Simulation summary

We ran DFT (PBEsol) on WCr5 [Cmmm] (remark: doubtful: it relaxed to a cell whose proportions differ from the given one's by over 8%) and found that its total magnetic moment per atom is 0.03 μ_B/atom.